scalar-relativistic ωB97M-V gives the isolated neutral Mg–Se diatomic system (lowest potential curve found, separated-atom asymptote set to zero) (remark: not checked against measurements) an interaction energy at a separation of 1.1 Å of 45.77 eV, an interaction energy at a separation of 1.2 Å of 31.26 eV, an interaction energy at a separation of 1.3 Å of 21.29 eV, an interaction energy at a separation of 1.4 Å of 14.15 eV, an interaction energy at a separation of 1.5 Å of 8.958 eV and an interaction energy at a separation of 1.6 Å of 5.219 eV.
r2SCAN meta-GGA gives the Na interstitial at a (110) APB in cubic silicon carbide (F$\bar{4}$3m, No. 216) (after a lateral shift from the ideal structure, charge state +1) (remark: not checked against measurements) a segregation energy at the lowest-energy site in the fault (negative = bound) of -0.693 eV.